Al3B3As4Sb2 (space group P3m1), +0.75% biaxial strain in the (0001) plane; r2SCAN; perpendicular strain ε_⊥ along the (0001) normal: -0.269 %